1. Hg3Be5S5Se3 (space group P3m1, trigonal): PBEsol volume 19 Å³ per atom
2. InB4N3As2 (space group R3m): PBEsol volume 11 Å³ per atom
3. Mg2Zn3S5 (space group I-4m2): r2SCAN volume 21 Å³ per atom
4. MgSbO2F (space group P21/m), +2% uniaxial strain along [001]: r2SCAN+rVV10 volume 13 Å³ per atom